{"compound": "an adlayer of (CH3)3CN on Mo(111)", "system": "1.55 nm² cell", "method": "rev-vdW-DF2", "surface work function at 4.5 adsorbates/nm² [eV]": 2.98, "mean Bader charge per adsorbate at 4.5 per nm² [e]": -0.91}
{"compound": "pseudomorphic Rh on Cu(111)", "system": "1 monolayer", "method": "r²SCAN+rVV10", "electronic work function (EWF) [eV]": 5.59, "shortest interfacial bond length to substrate Cu [Å]": 2.61, "net atomic charge from Bader analysis, per first-layer atom [e]": -0.11, "absolute Hirshfeld spin moment per atom of the top layer [μ_B]": 0.65, "d-band center of the top layer relative to the Fermi level [eV]": -2.09}
{"compound": "Cu", "space_group": "Fm-3m", "system": "freestanding 0.76-nm-diameter nanowire oriented along the [110] direction, 10 atoms per repeat", "method": "DFT (r2SCAN)", "remark": "this method missed its lab check on elements' work functions", "workfunction ϕ [eV]": 4.54}
{"compound": "adsorbed layer of chlorine atoms on the mixed Mo–N termination of beta-Mo₂N(001)", "system": "1.08 nm² cell", "method": "rev-vdW-DF2", "surface work function at 0.9 adsorbates/nm² [eV]": 4.36, "mean Bader charge per adsorbate at 0.9 per nm² [e]": -0.61, "surface work function at 3.7 adsorbates/nm² [eV]": 4.84, "mean Bader charge per adsorbate at 3.7 per nm² [e]": -0.58, "surface work function at 5.6 adsorbates/nm² [eV]": 5.05, "mean Bader charge per adsorbate at 5.6 per nm² [e]": -0.57}
{"compound": "Sn atom adsorbed on free-standing graphene containing a divacancy with 4 N-for-C substitutions around its edge", "system": "where it lands, in a periodic sheet of 70 atoms", "method": "r²SCAN+rVV10", "work function of the atom-bearing side [eV]": 4.17}
{"compound": "TiSi₂", "space_group": "Fddd", "system": "free-standing (001) slab, 1.7 nm thick,, with a the shortest axis and c the longest, 8 atomic layers", "method": "DFT (r2SCAN)", "remark": "this method missed its lab check on elements' work functions", "workfunction ϕ [eV]": 3.55}
{"compound": "pseudomorphic V on TiN(111), with a full layer of O in the places of the next N", "system": "1 monolayer", "method": "r²SCAN+rVV10", "remark": "an idealized termination", "electronic work function (EWF) [eV]": 3.78, "shortest interfacial bond length to substrate O [Å]": 1.94, "net atomic charge from Bader analysis, per first-layer atom [e]": 0.36, "absolute Hirshfeld spin moment per atom of the top layer [μ_B]": 2.85, "d-band center of the top layer relative to the Fermi level [eV]": 1.06}
{"compound": "TaAs", "space_group": "I41md", "system": "free-standing 0.62 nm diameter [100] nanowire, 6 atoms per repeat, as Ta3As3", "method": "DFT (r2SCAN)", "remark": "this method missed its lab check on elements' work functions", "workfunction ϕ [eV]": 4.21}
{"compound": "clean Ru(0001)", "system": "full inhibitor layer of 2,2,6,6-tetramethyl-3,5-heptanedione (enol) (bound by Hthd → C11H19O2* + ½ H2), 1.57 nm² cell, 1.9 molecules per nm²", "method": "r²SCAN+rVV10", "vacuum level relative to the Fermi level, E_vac − EF [eV]": 3.29}
{"compound": "RhAl", "space_group": "Pm-3m", "system": "free-standing (100) slab, 0.74 nm thick,, 5 atomic layers, both faces Al-terminated", "method": "RPBE on rescaled r²SCAN geometries", "remark": "this method missed its lab check on elements' work functions", "workfunction ϕ [eV]": 3.82}
{"compound": "Si adatom layer on Si-terminated Mo₅Si₃(110)", "system": "1.01 nm² cell", "method": "rev-vdW-DF2", "surface work function at 8.0 adsorbates/nm² [eV]": 4.93, "mean Bader charge per adsorbate at 8.0 per nm² [e]": 0.00, "surface work function at 11.9 adsorbates/nm² [eV]": 4.49, "mean Bader charge per adsorbate at 11.9 per nm² [e]": 0.00, "surface work function at 13.9 adsorbates/nm² [eV]": 4.40, "mean Bader charge per adsorbate at 13.9 per nm² [e]": 0.00}
{"compound": "Ta", "space_group": "Im-3m", "system": "free-standing (110) slab, 1.87 nm thick,, 8 atomic layers", "method": "RPBE on rescaled r²SCAN geometries", "remark": "this method missed its lab check on elements' work functions", "workfunction ϕ [eV]": 4.60}
{"compound": "pseudomorphic Ir overlayer on clean TiN(100)", "system": "2 monolayers", "method": "r²SCAN+rVV10", "electronic work function (EWF) [eV]": 5.57, "shortest interfacial bond length to substrate N [Å]": 2.01, "net atomic charge from Bader analysis, per first-layer atom [e]": -0.10, "absolute Hirshfeld spin moment per atom of the top layer [μ_B]": 0.98, "d-band center of the top layer relative to the Fermi level [eV]": -1.91}
{"compound": "one Li atom on free-standing graphene with a single C vacancy, at 6% biaxial tension", "system": "where it lands, in a periodic sheet of 71 atoms", "method": "r²SCAN+rVV10", "work function of the atom-bearing side [eV]": 4.37}
{"compound": "pseudomorphic Pt film on W(110)", "system": "2 monolayers", "method": "r²SCAN+rVV10", "electronic work function (EWF) [eV]": 5.75, "shortest interfacial bond length to substrate W [Å]": 2.68, "net atomic charge from Bader analysis, per first-layer atom [e]": -0.35, "absolute Hirshfeld spin moment per atom of the top layer [μ_B]": 0.00, "d-band center of the top layer relative to the Fermi level [eV]": -2.02}
{"compound": "Al(110) + 4.4 O/nm² (adsorbed on the bare surface)", "system": "0.90 nm² cell", "method": "r²SCAN+rVV10", "remark": "a rebuilt layer, which a real surface needn't reach; this method missed its lab check on level shifts", "electronic work function [eV]": 4.18, "work function change relative to the unmodified surface [eV]": 0.00}
{"compound": "NH-covered Al/Sc-terminated Al₃Sc(111)", "system": "1.16 nm² cell", "method": "rev-vdW-DF2", "remark": "the surface itself rearranges", "surface work function at 13.8 adsorbates/nm² [eV]": 2.36, "mean Bader charge per adsorbate at 13.8 per nm² [e]": -1.62}
{"compound": "CH₃C-covered Co/Si-terminated CoSi₂(110)", "system": "1.21 nm² cell", "method": "rev-vdW-DF2", "remark": "the surface itself rearranges", "surface work function at 8.2 adsorbates/nm² [eV]": 3.87, "mean Bader charge per adsorbate at 8.2 per nm² [e]": -1.57, "surface work function at 9.9 adsorbates/nm² [eV]": 3.72, "mean Bader charge per adsorbate at 9.9 per nm² [e]": -1.62}
{"compound": "initially bare NiAl(110), after adsorbing 4.3 N per nm²", "system": "0.92 nm² cell", "method": "rev-vdW-DF2//r²SCAN+rVV10", "remark": "a rebuilt layer, which a real surface needn't reach; r2SCAN+rVV10 missed its lab check on level shifts", "electronic work function [eV]": 4.76, "work function change relative to the unmodified surface [eV]": -0.12}
{"compound": "F/W(110) adlayer system with atomic F", "system": "1.14 nm² cell", "method": "rev-vdW-DF2", "remark": "may be far too high, as forms that rebuild the surface were set aside", "surface work function at 22.8 adsorbates/nm² [eV]": 7.69, "mean Bader charge per adsorbate at 22.8 per nm² [e]": -0.58}
{"compound": "RuAl", "space_group": "Pm-3m", "system": "free-standing 0.78 nm thick (111) film, 9 atomic layers, both faces Al-terminated, with 6.5 H atoms/nm² adsorbed in an ordered layer on the top face", "method": "PBEsol on rescaled r²SCAN geometries", "remark": "this method missed its lab check on elements' work functions", "average work function of the top and bottom surfaces [eV]": 4.67}
{"compound": "pseudomorphic Zn film on Cu(111)", "system": "3 monolayers", "method": "r²SCAN+rVV10", "electronic work function (EWF) [eV]": 4.17, "shortest interfacial bond length to substrate Cu [Å]": 2.58, "net atomic charge from Bader analysis, per first-layer atom [e]": 0.04, "absolute Hirshfeld spin moment per atom of the top layer [μ_B]": 0.00}
{"compound": "CHC/NbSi₂(10-12) adlayer system with Si termination", "system": "1.53 nm² cell", "method": "rev-vdW-DF2", "surface work function at 3.9 adsorbates/nm² [eV]": 4.55, "mean Bader charge per adsorbate at 3.9 per nm² [e]": -2.16}
{"compound": "Co", "space_group": "P6₃/mmc", "system": "free-standing (11-20) slab, 0.74 nm thick,, 6 atomic layers", "method": "DFT (PBEsol)", "remark": "this method missed its lab check on elements' work functions", "workfunction ϕ [eV]": 4.45}